Simulation summary

Task: estimate the ωB97M-V//r2SCAN+rVV10 result for the reaction Zr* + WCl6(g) → [1 W in Zr's place, with 2 Cl adsorbed]* + ZrCl4(g) at a top Zr atom (originally bonded to 6 O) on bare monoclinic ZrO2(-111) (1.33 nm² cell) (remark: not checked against measurements).
Answer: reaction energy of the conversion -2.69 eV

Task: estimate the HSE06-D3(BJ)//r2SCAN+rVV10 result for the reaction Ti* + TaCl5(g) → [1 Ta in Ti's place, with 1 Cl adsorbed]* + TiCl4(g) at a top Ti atom (originally bonded to 5 O) on pristine anatase TiO2(101) (lateral cell area of 1.55 nm²) (remark: not checked against measurements).
Answer: reaction energy of the conversion -1.18 eV

Q: What does HSE06-D3(BJ)//r2SCAN+rVV10 give for the reaction Zn* + WCl6(g) → [1 W in Zn's place, with 4 Cl adsorbed]* + ZnCl2(g) at a top Zn atom (originally bonded to 3 O) on wurtzite-type ZnO(10-10), clean surface (lateral cell area of 1.34 nm²) (remark: not checked against measurements; a state may be metastable)?
A: The reaction energy of the conversion is -6.31 eV.

Q: What does RPBE//r2SCAN+rVV10 give for the reaction Mg* + GaCl3(g) → [1 Ga in Mg's place, with 1 Cl adsorbed]* + MgCl2(g) at a top Mg atom (originally bonded to 5 O) on bare MgO(100) (1.41 nm² cell) (remark: not checked against measurements)?
A: The reaction energy of the conversion is 0.65 eV.

Q: What does RPBE//r2SCAN+rVV10 give for the reaction Hf* + WF6(g) → [1 W in Hf's place, with 2 F adsorbed]* + HfF4(g) at a top Hf atom (originally bonded to 6 O) on HfO2(-111) (monoclinic phase, bare surface) (lateral cell area of 1.31 nm²) (remark: not checked against measurements)?
A: The reaction energy of the conversion is -1.54 eV.

Q: What does HSE06-D3(BJ)//r2SCAN+rVV10 give for the reaction Al* + BBr3(g) → [1 B in Al's place]* + AlBr3(g) at a top Al atom (originally bonded to 3 O) on bare amorphous Al2O3 (1.11 nm² cell) (remark: not checked against measurements; one patch of a glass that a learned potential made)?
A: The reaction energy of the conversion is -1.70 eV.